compound; method; remark; log10 of the desorption rate constant in s⁻¹ (200 °C); log10 of the desorption rate constant in s⁻¹ (300 °C); log10 of the desorption rate constant in s⁻¹ (400 °C)
CH3NH2 adsorbed on the Al/Ir-terminated IrAl(110) surface; detailed balance with unit sticking on r2SCAN+rVV10//rev-vdW-DF2; the same calculation in rev-vdW-DF2 missed its lab check on binding energies; 3.9; 6.1; 7.6
Zn(C2H5)F on the (110) surface of molybdenum; detailed balance with unit sticking on RPBE//rev-vdW-DF2; "the same calculation in rev-vdW-DF2 missed its lab check on binding energies; some starts fell apart, so it may be short-lived"; 11.7; 12.6; 13.2
surface-bound C2H2 on (10-11)-oriented hexagonal MoSi2 with silicon termination; detailed balance with unit sticking on r2SCAN+rVV10//rev-vdW-DF2; the same calculation in rev-vdW-DF2 missed its lab check on binding energies; -13.6; -8.2; -4.4
O2 adsorbed on Ni/Si-terminated NiSi(010) (axes b < a < c); detailed balance with unit sticking on r2SCAN+rVV10//rev-vdW-DF2; "the same calculation in rev-vdW-DF2 missed its lab check on binding energies; some starts fell apart, so it may be short-lived"; -19.4; -13.2; -8.8